CsRbH2 (P4/mmm)
functional: PBE+D3
ΔH_mix relative to RbH (Fm-3m) and CsH (Fm-3m): 11.76 meV/atom